Calculated properties

Within rev-vdW-DF2, the band of the O-H stretch of weakly hydrogen-bonded OH bonded to Hf and Si (one mode per cell) at the reacting site after the step O-HfCl3* + H → O-HfCl2* + HCl (earlier: HfCl4 binds at O-H and loses Cl as HCl) on OH-terminated α-cristobalite SiO2(101) with 4.9 single Si-OH groups per nm² (1.6 nm² surface cell) (remark: the product may have lower forms) is found to have a mean length of the stretching bonds of 0.987 Å.

a-Ru54Si36O10 (quenched from the melt) was studied in r²SCAN on PBEsol geometries (remark: its elements have begun to separate, so it may depend on the cell's size; a learned potential made the glass), where its rough share of the projected density of states at the Fermi level (on Ru) equals 96 %, its rough share of the projected density of states at the Fermi level (on Si) equals 3 % and its rough share of the projected density of states at the Fermi level (on O) equals 1 %.

the vapor-phase conversion of WBr5 and SiH(CH3)3 into WHBr4 and SiBr(CH3)3 by exchange of ligands was studied in r²SCAN-D4//ωB97X-D3(BJ) (remark: not checked against measurements; strong spin-orbit coupling is left out), where its activation enthalpy at 298 K (from separated reactants, doublet path) equals 24.6 kJ/mol.

A surface Hf atom (bonded to 6 O, and to O of the adsorbate; 1.3 Å below the adsorbate-free surface's top heavy atom) beside intact adsorbed H2O2 on clean (-111)-oriented monoclinic HfO2 surface (coverage 0.76 × 10¹⁴ cm⁻²) was studied in HSE06 ΔSCF on r²SCAN+rVV10 geometries (remark: its lab check passed, but had no case like this; its calibration, in a metal, may not carry over; at best metastable, as a reacted form is lower; less sure for a transition metal in a compound), where its core-level Hf 4f7/2 binding energy (from the vacuum level of the adsorbate-free surface, calibrated to one measured line) equals 21.59 eV.

Within ωB97M-V/SMD//B3LYP-D4 with 12 explicit outer waters plus a DLPNO-CCSD(T) correction found without them, the acid dissociation [Pb(C5H7O2)(H2O)3]⁺ ⇌ [Pb(C5H7O2)(OH)] + 2 H2O + H⁺ in water (ligand, in any protonation state: acetylacetonate) (remark: the same calculation in ωB97M-V/SMD missed its lab check; the method's mean absolute error on like measurements is 1.9 log units) is found to have a pKa at 25 °C of 8.2.

Within transition-state theory with Eckart tunneling on CCSD(T)//ωB97X-D3(BJ), the gas-phase ligand exchange AlH(CH3CH(CH3)O)(CH3) + SiH4 → AlH2(CH3CH(CH3)O) + SiH3CH3 (remark: not checked against measurements) is found to have a log10 of the rate constant in cm³ molecule⁻¹ s⁻¹ (100 °C, high-pressure limit) of -30.6, a log10 of the rate constant in cm³ molecule⁻¹ s⁻¹ (200 °C, high-pressure limit) of -27.1, a log10 of the rate constant in cm³ molecule⁻¹ s⁻¹ (300 °C, high-pressure limit) of -24.8 and a log10 of the rate constant in cm³ molecule⁻¹ s⁻¹ (400 °C, high-pressure limit) of -23.2.

the dissociation of adsorbed SiH3Cl into adsorbed SiH3 and Cl on F-covered, Si-terminated tetragonal MoSi2(112) (16.9 F nm⁻²) (supercell area of 1.24 nm²) was studied in optB88-vdW//rev-vdW-DF2 (remark: the same calculation in rev-vdW-DF2 missed its lab check on clean surfaces' barriers; the surface itself rearranges; the layer rearranges into a higher form than its reference, and a lower one may exist; the layer has a lower arrangement that the search missed; may include a further rebuilding of the surface), where its reverse activation barrier from the separately adsorbed products equals 1.65 eV.

Within RPBE on r²SCAN geometries, lanthanum diffusion by exchange with a vacancy in hexagonal TiB2 (P6/mmm) (substitutional on the Ti site, paired with V_Ti) (remark: not checked against measurements; activation energies built on it missed their lab check) is found to have a migration barrier (within the (001) plane) of 5.52 eV, a upper bound on the migration barrier (in all three dimensions) of 7.84 eV and a top of the highest hop in which the guest moves (above the lowest guest-vacancy pair) of 2.38 eV.

The reaction P-O + H2S → P-SH + H-O of one molecule with one P-O bond in glassy phosphosilicate network of composition Si32P4O74 with 0.125 P atoms per Si (for one 1.55 Å bond taken as typical, with O (linking 1 P and 1 Si at 152°) displaced from the attacked P (4-fold coordinated by O)) was studied in PBE0-D3(BJ) on r²SCAN+rVV10 geometries (remark: the same calculation in r2SCAN+rVV10 missed its lab check on reaction energies; the glass is a bond-switching model), where its reaction energy (from the free gas and the empty glass, negative if favourable) equals 0.69 eV.

Within PBEsol (partly with r²SCAN force constants) + T-matrix and Boltzmann transport, the nickel interstitial in zinc-blende AlP (F-43m) (N_defect = 1E+20 cm-3, zero defect charge) (remark: the same calculation in r2SCAN missed its lab check) is found to have a lattice thermal conductivity at 300 K (with only the defect's force-constant change, as if it had no mass) of 66.4 W/(m K).

the reaction Ni(tmeda)(CH3)Cl* → Ni(tmeda)Cl* + CH3* on Al-terminated NiAl(100) (tmeda: tetramethylethylenediamine) was studied in harmonic transition-state theory on r²SCAN+rVV10//rev-vdW-DF2 (remark: the same calculation in rev-vdW-DF2 missed its lab check on barriers; a bond is so stretched that an adsorbate may be little more than its pieces; the saddle has no imaginary mode on a rigid slab), where its log10 of the forward rate constant in s⁻¹ (200 °C) equals 8.7, its log10 of the forward rate constant in s⁻¹ (300 °C) equals 9.4 and its log10 of the forward rate constant in s⁻¹ (400 °C) equals 9.8.

Within rev-vdW-DF2, an ordered monolayer of the amine C6H7N (R-NH2 → RNH2*, R = phenyl) on bare (1-102)-oriented α-Al2O3 substrate (2.74 molecules/nm², 2 per cell) (remark: not checked against measurements) is found to have a reaction energy per molecule (from the uncoated surface and the gas, negative if favourable) of -1.88 eV and a reaction energy per area (from the uncoated surface and the gas, negative if favourable) of -5.2 eV/nm².

Within RPBE//rev-vdW-DF2, the reaction Rh(acac)(CO)2* → Rh(CH3C(O)CHC(CH2)O)(CO)2* + H* on Rh(211) precovered with 1.7 acac per nm² (1.78 nm² cell, acac: acetylacetonate) (remark: it binds differently on the clean surface) is found to have an energy of the transition state less that on the clean surface, both relative to the gas of 2.16 eV.

The band of the antisymmetric C-H stretch of CH3 bonded to Si (6 modes per cell) at the reacting site after the step O-H* + SiMe3(NMe2) → O-SiMe3* + HNMe2 on GaAs(110) surface with each top-layer Ga capped by one OH and each top-layer As by one H (1.4 nm² surface cell) was studied in r²SCAN+rVV10 (remark: the product may have lower forms), where its harmonic wavenumber (intensity-weighted mean) equals 3084 cm-1, its anharmonic wavenumber (Morse estimate) equals 2956 cm-1 and its harmonic wavenumber with D in place of H equals 2281 cm-1.

cyclo[CCHCH(O)CHCH] adsorbed on Ir(100) was studied in rev-vdW-DF2 (remark: this method missed its lab check), where its formation energy (against H2O(g), CH4(g) and H2(g)) equals 4.90 eV.

Within r²SCAN + transition-state theory, H_i defect in amorphous In-Hf-Zn oxide, cation ratio In:Hf:Zn = 3:1:2 (S5 (145-atom structural model)) (remark: a learned potential made the glass; the activation energy is too high, to judge by measurements on In-Ga-Zn oxides) is found to have a log10 of the defect's diffusivity in cm²/s (charge +1, at 100 °C) of -19.1, a log10 of the defect's diffusivity in cm²/s (charge +1, at 200 °C) of -15.4, a log10 of the defect's diffusivity in cm²/s (charge +1, at 300 °C) of -13.0 and a log10 of the defect's diffusivity in cm²/s (charge +1, at 400 °C) of -11.3.

Within r2SCAN, an In atom (with a share of the trapped electrons; neighbours O at 2.18, 2.21, 2.24 and 2.31 Å; nearest metal In at 2.81 Å; 2.14 Å from the defect) at an O vacancy holding one H (charge -1; as H on metal; the missing O was bonded to 3 In and 1 Zn; nearest metals In at 1.9 Å, In at 2.1 Å, In at 2.6 Å, Zn at 2.7 Å and In at 2.9 Å) in amorphous In-Zn oxide (In:Zn = 2:1) (remark: a learned potential made the glass; it may ionize in a larger cell; metals trap two of the electrons, and in HSE06 such forms are almost never as stable as charge +1) is found to have a gain of s electrons in the atom's sphere (relative to the same atom without the defect) of 0.13.

Within a mean-field microkinetic model on r²SCAN+rVV10//rev-vdW-DF2 (worse than guessing on published processes), thermal Ni ALD on Ni(111) with CpNiNO dosed before O2 (doses: 10 Pa for 2 s then 100 Pa for 10 s, with 5 s purges) (remark: this model missed its lab check; the growth of metal is probably false, as such processes give oxides; the model has no sink for the precursor's carbon, so any that stays limits growth; no sign that the precursor is stable; saturation is unsure, as dense layers rebuild the surface) is found to have a highest temperature of the ALD window (scanned from 50 to 400 °C) of 400 °C.

A Cl atom (no bond to the surface; accepting 3 H bonds from O) of reacted ZrCl4 (split into Cl3Zr (on O) and Cl (with no bond to the surface)) on fully OH-functionalized Si(111), one OH per top-layer atom (coverage 0.87 × 10¹⁴ cm⁻²) was studied in r²SCAN on r²SCAN+rVV10 geometries (remark: an idealized termination; other products may be lower), where its Bader charge of Cl (ground state) equals -0.69 e, its Bader charge of Cl (with the core hole, counting its charge) equals 0.06 e and its adsorbate's gain of Bader electrons with the core hole (which overstates the charge transfer) equals 0.21.

Within HISS, an O vacancy near the interface of orthorhombic HfO2(100) on amorphous Al2O3 (3-coordinated site (all Al) in amorphous Al2O3, 1.9 Å away from interface 2) (remark: one site in one model; a metastable level in HSE06; not converged with the cell's size; the same calculation in HSE06 missed its lab check) is found to have a transition level above valence band of orthorhombic HfO2 (+1/0) of 3.72 eV.

Within r2SCAN, diffusion of interstitial nickel in cuprite (Cu2O) (path: the lowest for long-range travel, charge 0) (remark: a rival form or path lies close; not checked against measurements) is found to have a migration volume (positive if pressure raises the barrier) of -0.7 Å³, a slope of the migration barrier with tensile biaxial strain in the (001) plane (minimum over orientations) of -22 meV/%, a slope of the migration barrier with tensile biaxial strain in the (001) plane (maximum over orientations) of 16 meV/%, a slope of the migration barrier with tensile strain under uniaxial stress along [110] (minimum over orientations) of -50 meV/% and a slope of the migration barrier with tensile strain under uniaxial stress along [110] (maximum over orientations) of 41 meV/%.

Within rev-vdW-DF2, the reaction Ru(EtCp)2* → Ru(cyclo[C(CHCH3)CHCHCHCH])(EtCp)* + H* on Al-terminated RuAl(100) precovered with 4.3 C2H5 per nm² (1.61 nm² cell) is found to have a C-H distance in the transition state (breaking bond) of 1.56 Å, a magnitude of the transition state's imaginary frequency (rigid slab) of 1314 cm-1, a net Bader charge on the adsorbate in the transition state of -0.61 e and a zero-point correction to the forward barrier of -0.17 eV.

Within PBEsol on r²SCAN+rVV10 geometries, a substrate-free ZrO2 film with a thickness of 6 cation layers, cut parallel to the (001) plane of the polar Pca21 crystal (polar c axis, 1 × 2 in-plane cell, 2 OH⁻/H⁺ pairs (OH⁻ added to the positive face, H⁺ to the negative face), La_Zr and F_O co-doping at 1 and 1 per 53 Å² cell, dopants at the negative face in its outermost cation layer) (remark: not checked against measurements) is found to have a solution energy (taking up hexagonal La2O3 and HF and giving off monoclinic ZrO2 and H2O) of -2.472 eV per La.

A Ga atom (bonded to 6 O at 1.86 to 2.29 Å) in amorphous In-Ga oxide (In:Ga = 1:5) (defect-free, quenched sample 8) was studied in HSE06 on r²SCAN geometries (remark: such values missed their lab check; a learned potential made the glass), where its quadrupole coupling C_Q of ⁷¹Ga equals -14.7 MHz.